{"formula": "gaseous MoMe2", "case": "name: dimethylmolybdenum", "xc": "PBE0-D3(BJ)//ωB97X-D3(BJ)", "remark": "not checked against measurements", "IE_v [eV]": 7.49, "adiabatic ionization potential [eV]": 7.40, "electron affinity (vertical) [eV]": 0.26}
{"formula": "gaseous TiCl2(OtBu)", "case": "name: (tert-butoxo)dichlorotitanium", "xc": "ωB97M-V//ωB97X-D3(BJ)", "remark": "not checked against measurements", "IE_v [eV]": 8.40, "adiabatic ionization potential [eV]": 8.06, "AEA [eV]": 1.38, "anion VDE [eV]": 1.82}
{"formula": "gaseous As2", "case": "name: diarsenic", "xc": "CCSD(T)//ωB97X-D3(BJ)", "IE_v [eV]": 9.82, "adiabatic ionization potential [eV]": 9.58}
{"formula": "gaseous SiCl3(OH)", "case": "name: trichloro(hydroxy)silane", "xc": "CCSD(T)//ωB97X-D3(BJ)", "remark": "not checked against measurements", "IE_v [eV]": 11.93, "adiabatic ionization potential [eV]": 11.32, "AEA [eV]": 0.36, "anion VDE [eV]": 2.70}
{"formula": "gaseous WH2Cl2", "case": "name: dichlorodihydridotungsten", "xc": "ωB97M-V//ωB97X-D3(BJ)", "remark": "not checked against measurements", "IE_v [eV]": 8.55, "adiabatic ionization potential [eV]": 8.24, "electron affinity (vertical) [eV]": 1.40, "AEA [eV]": 1.82, "anion VDE [eV]": 2.24}
{"formula": "gaseous GeClBr2", "case": "name: dibromochlorogermyl radical", "xc": "ωB97M-V//ωB97X-D3(BJ)", "remark": "not checked against measurements", "IE_v [eV]": 9.27, "adiabatic ionization potential [eV]": 8.24, "electron affinity (vertical) [eV]": 2.98, "AEA [eV]": 3.87, "anion VDE [eV]": 4.41}
{"formula": "gaseous SnH3(SH)", "case": "name: trihydrido(sulfanyl)tin", "xc": "ωB97M-V//ωB97X-D3(BJ)", "remark": "not checked against measurements", "IE_v [eV]": 9.60, "adiabatic ionization potential [eV]": 9.25, "AEA [eV]": 0.28, "anion VDE [eV]": 1.67}
{"formula": "gaseous HfCl3(NC4H8)", "case": "name: trichloro(pyrrolidino)hafnium", "xc": "PBE0-D3(BJ)//ωB97X-D3(BJ)", "remark": "not checked against measurements", "IE_v [eV]": 8.81, "adiabatic ionization potential [eV]": 8.09, "AEA [eV]": 0.57, "anion VDE [eV]": 1.65}
{"formula": "gaseous FeBr2(CO)4", "case": "name: dibromotetracarbonyliron", "xc": "ωB97M-V//ωB97X-D3(BJ)", "remark": "not checked against measurements", "IE_v [eV]": 9.07, "adiabatic ionization potential [eV]": 8.71, "electron affinity (vertical) [eV]": 1.52, "AEA [eV]": 2.22, "anion VDE [eV]": 3.22}
{"formula": "gaseous AsN", "case": "name: arsenic mononitride", "xc": "B2GP-PLYP-D3(BJ)//ωB97X-D3(BJ)", "remark": "spin-contaminated", "IE_v [eV]": 11.67, "adiabatic ionization potential [eV]": 11.77}
{"formula": "gaseous LaCl3(OMe2)", "case": "name: trichloro(dimethyl ether)lanthanum", "xc": "PBE0-D3(BJ)//ωB97X-D3(BJ)", "remark": "not checked against measurements", "IE_v [eV]": 10.13, "adiabatic ionization potential [eV]": 9.39, "AEA [eV]": 0.66, "anion VDE [eV]": 1.24}
{"formula": "gaseous W(CO)3", "case": "name: tricarbonyltungsten", "xc": "PBE0-D3(BJ)//ωB97X-D3(BJ)", "remark": "not checked against measurements", "IE_v [eV]": 8.17, "adiabatic ionization potential [eV]": 8.10, "electron affinity (vertical) [eV]": 1.77, "AEA [eV]": 1.84, "anion VDE [eV]": 1.89}
{"formula": "gaseous Al(NMe3)", "case": "name: (trimethylamine)aluminium", "xc": "r2SCAN-D4//ωB97X-D3(BJ)", "remark": "not checked against measurements", "IE_v [eV]": 4.87, "adiabatic ionization potential [eV]": 4.80}
{"formula": "gaseous SiF3(OSiH3)", "case": "name: trifluoro(siloxy)silane", "xc": "PBE0-D3(BJ)//ωB97X-D3(BJ)", "remark": "not checked against measurements", "IE_v [eV]": 12.03, "adiabatic ionization potential [eV]": 11.05}
{"formula": "gaseous BH3(NH3)", "case": "name: amminetrihydridoboron", "xc": "CCSD(T)//ωB97X-D3(BJ)", "remark": "not checked against measurements", "IE_v [eV]": 10.78, "adiabatic ionization potential [eV]": 9.24}
{"formula": "gaseous AlMe2(NCO)", "case": "name: (isocyanato)dimethylaluminium", "xc": "CCSD(T)//ωB97X-D3(BJ)", "remark": "not checked against measurements", "IE_v [eV]": 10.18, "adiabatic ionization potential [eV]": 9.53, "AEA [eV]": 0.46, "anion VDE [eV]": 1.37}
{"formula": "gaseous In(NMe3)", "case": "name: (trimethylamine)indium", "xc": "PBE0-D3(BJ)//ωB97X-D3(BJ)", "remark": "not checked against measurements", "IE_v [eV]": 4.79, "adiabatic ionization potential [eV]": 4.77}
{"formula": "gaseous SiCl2(OMe2)", "case": "name: dichloro(dimethyl ether)silicon", "xc": "CCSD(T)//ωB97X-D3(BJ)", "remark": "not checked against measurements", "IE_v [eV]": 8.63, "adiabatic ionization potential [eV]": 7.67, "adiabatic electron affinity (anion is a weakly bound complex of fragments) [eV]": 0.76, "vertical detachment energy of the anion (weakly bound fragments) [eV]": 1.62}
{"formula": "gaseous SiMe2Br", "case": "name: bromodimethylsilicon", "xc": "CCSD(T)//ωB97X-D3(BJ)", "remark": "not checked against measurements", "IE_v [eV]": 7.80, "adiabatic ionization potential [eV]": 6.71, "electron affinity (vertical) [eV]": 0.91, "AEA [eV]": 1.71, "anion VDE [eV]": 2.37}
{"formula": "gaseous ZrF(NMe2)", "case": "name: (dimethylamido)fluorozirconium", "xc": "CCSD(T)//ωB97X-D3(BJ)", "remark": "not checked against measurements; a ground state's spin is unsure", "IE_v [eV]": 6.36, "adiabatic ionization potential [eV]": 6.04, "electron affinity (vertical) [eV]": 0.78, "AEA [eV]": 0.86}
{"formula": "gaseous HfF4(OH2)", "case": "name: aquatetrafluorohafnium", "xc": "ωB97M-V//ωB97X-D3(BJ)", "remark": "not checked against measurements; probably too low, as the hole spreads too widely", "IE_v [eV]": 13.83}
{"formula": "gaseous BCl(OEt)", "case": "name: chloro(ethoxo)boron", "xc": "ωB97M-V//ωB97X-D3(BJ)", "remark": "not checked against measurements", "IE_v [eV]": 8.08, "adiabatic ionization potential [eV]": 6.27, "electron affinity (vertical) [eV]": 0.45, "adiabatic electron affinity (anion is a weakly bound complex of fragments) [eV]": 1.28, "vertical detachment energy of the anion (weakly bound fragments) [eV]": 4.35}
{"formula": "gaseous AlCl(NCO)", "case": "name: chloro(isocyanato)aluminium", "xc": "B2GP-PLYP-D3(BJ)//ωB97X-D3(BJ)", "remark": "not checked against measurements", "IE_v [eV]": 8.72, "adiabatic ionization potential [eV]": 7.69, "electron affinity (vertical) [eV]": 1.74, "AEA [eV]": 2.28, "anion VDE [eV]": 2.82}
{"formula": "gaseous Te(SiMe3)Cl", "case": "name: chloro(trimethylsilyl)tellurium", "xc": "r2SCAN-D4//ωB97X-D3(BJ)", "remark": "not checked against measurements", "IE_v [eV]": 7.97, "adiabatic ionization potential [eV]": 7.78, "electron affinity (vertical) [eV]": 0.73, "AEA [eV]": 1.86, "anion VDE [eV]": 2.83}
{"formula": "gaseous NFCl", "case": "name: chlorofluoronitrogen", "xc": "PBE0-D3(BJ)//ωB97X-D3(BJ)", "remark": "not checked against measurements", "IE_v [eV]": 11.11, "adiabatic ionization potential [eV]": 10.79, "electron affinity (vertical) [eV]": 1.00}
{"formula": "gaseous InH(OH)", "case": "name: hydrido(hydroxo)indium", "xc": "CCSD(T)//ωB97X-D3(BJ)", "remark": "not checked against measurements", "IE_v [eV]": 8.01, "adiabatic ionization potential [eV]": 7.11, "electron affinity (vertical) [eV]": 1.36, "AEA [eV]": 1.77, "anion VDE [eV]": 2.15}
{"formula": "gaseous GeMe2Cl", "case": "name: chlorodimethylgermanium", "xc": "r2SCAN-D4//ωB97X-D3(BJ)", "remark": "not checked against measurements", "IE_v [eV]": 8.02, "adiabatic ionization potential [eV]": 7.00, "electron affinity (vertical) [eV]": 1.07, "AEA [eV]": 1.91, "anion VDE [eV]": 2.47}
{"formula": "gaseous TaF4(SMe)", "case": "name: tetrafluoro(methanethiolato)tantalum", "xc": "PBE0-D3(BJ)//ωB97X-D3(BJ)", "remark": "not checked against measurements", "IE_v [eV]": 10.15, "adiabatic ionization potential [eV]": 9.20, "electron affinity (vertical) [eV]": 0.90, "AEA [eV]": 1.34, "anion VDE [eV]": 1.92}
{"formula": "gaseous Ge(OMe)2", "case": "name: dimethoxogermanium", "xc": "r2SCAN-D4//ωB97X-D3(BJ)", "remark": "not checked against measurements", "IE_v [eV]": 9.41, "adiabatic ionization energy (AIE) including structural rearrangement of the cation [eV]": 8.82, "AEA [eV]": 0.35, "anion VDE [eV]": 0.91}
{"formula": "gaseous SnMeF3", "case": "name: trifluoro(methyl)tin", "xc": "r2SCAN-D4//ωB97X-D3(BJ)", "remark": "not checked against measurements", "IE_v [eV]": 12.01, "adiabatic ionization potential [eV]": 11.23, "electron affinity (vertical) [eV]": 0.36, "AEA [eV]": 1.43, "anion VDE [eV]": 2.99}
{"formula": "gaseous SbH2I", "case": "name: dihydridoiodoantimony", "xc": "B2GP-PLYP-D3(BJ)//ωB97X-D3(BJ)", "remark": "not checked against measurements", "IE_v [eV]": 9.08, "adiabatic ionization potential [eV]": 9.02, "AEA [eV]": 1.27}
{"formula": "gaseous P(NMe2)2", "case": "name: bis(dimethylamido)phosphorus", "xc": "CCSD(T)//ωB97X-D3(BJ)", "remark": "not checked against measurements", "IE_v [eV]": 6.01, "adiabatic ionization potential [eV]": 5.42, "AEA [eV]": 0.64, "anion VDE [eV]": 1.07}